Crystal	Symmetry	System	Functional	Result
Cu2InO4Sc	C2/m	-	r2SCAN	lattice parameter a 11.66 Å; unit-cell parameter b 3.267 Å; c-axis lattice parameter 5.677 Å; theoretical density 5.464 g/cm3; mean nearest-neighbor separation 1.911 Å; interaxial angle β in the conventional cell 99.54 degrees
HfNb2N3	I4/mmm	-2% uniaxial strain along [001]	PBEsol	lattice parameter a 3.131 Å; c-axis lattice parameter 13.07 Å; theoretical density 10.53 g/cm3; mean nearest-neighbor separation 2.147 Å; shortest N–neighbor distance in the first coordination shell 2.134 Å; d_max from N to its first coordination shell 2.268 Å